## AlCHf2 (R-3m), at the lattice parameters of Hf2GaC
r²SCAN+rVV10 results
electronic DOS in a window of about ±0.2 eV centered on the Fermi energy: 0.256 states/eV per atom
Fermi-surface average of v_F: 6.600 10⁵ m/s

## InOSc3 (Pm-3m)
vdW-DF3-opt2 results
electronic DOS in a window of about ±0.2 eV centered on the Fermi energy: 0.650 states/eV per atom

## CdTi3 (P63/mmc)
vdW-DF2 results
electronic DOS in a window of about ±0.2 eV centered on the Fermi energy: 1.740 states/eV per atom

## AgAl2PtTi2 (P-6m2)
PBEsol+SOC results
electronic DOS in a window of about ±0.2 eV centered on the Fermi energy: 0.823 states/eV per atom

## AlPt6Sc (P4/mmm)
DFT-HSE06 results
electronic DOS in a window of about ±0.2 eV centered on the Fermi energy: 0.493 states/eV per atom

## BaSrZn2SiSn (P3m1)
r²SCAN+SOC results
electronic DOS in a window of about ±0.2 eV centered on the Fermi energy: 0.234 states/eV per atom

## Cu7Ge (Fm-3m), shear strain of +2.25% between the [110] and [001] directions
HISS+SOC results
electronic DOS in a window of about ±0.2 eV centered on the Fermi energy: 0.220 states/eV per atom
total energy per atom referenced to zero strain: 1.625 meV atom⁻¹
shear component of the stress tensor: 1.888 GPa

## Ni2PdPtSi2 (P3m1)
N12 results
remark: doubtful: it relaxed to a cell whose proportions differ from the given one's by over 8%
electronic DOS in a window of about ±0.2 eV centered on the Fermi energy: 0.496 states/eV per atom

## AlCu2Mo3 (P4/mmm)
DFT (LDA) results
electronic DOS in a window of about ±0.2 eV centered on the Fermi energy: 0.561 states/eV per atom

## LaMo2Ga2C (P4/mmm)
HSE12s results
electronic DOS in a window of about ±0.2 eV centered on the Fermi energy: 0.344 states/eV per atom
Hill shear modulus: 110.2 GPa
Young's modulus E in the Hill approximation: 268.6 GPa
elastic constant C11: 382.7 GPa
elastic constant C12: 72.04 GPa
elastic constant C13: 81.02 GPa

## Al2BaC2 (P-3m1), at the lattice parameters of SrAl2C2
DFT (LDA) results
electronic DOS in a window of about ±0.2 eV centered on the Fermi energy: 0.247 states/eV per atom

## CuSiY (P4/nmm)
BEEF-vdW results
electronic DOS in a window of about ±0.2 eV centered on the Fermi energy: 0.353 states/eV per atom

## AgAs3Au4Ba2 (P-4m2), at the lattice parameters of Ba2AgAu4Sb3
PBEsol+D3(BJ) results
electronic DOS in a window of about ±0.2 eV centered on the Fermi energy: 0.320 states/eV per atom

## Au2In3Sb (R3m)
TPSS results
electronic DOS in a window of about ±0.2 eV centered on the Fermi energy: 0.380 states/eV per atom

## Rb2NaHgF6 (Fm-3m), on the lattice of Rb2NaZnF6
r²SCAN+SOC results
remark: doubtful: the average over energy may be far from the value at the Fermi level itself, and can even change the other way
electronic DOS in a window of about ±0.2 eV centered on the Fermi energy: 0.825 states/eV per atom

## GaPd5Y (P4/mmm)
DFT-r2SCAN results
electronic DOS in a window of about ±0.2 eV centered on the Fermi energy: 0.309 states/eV per atom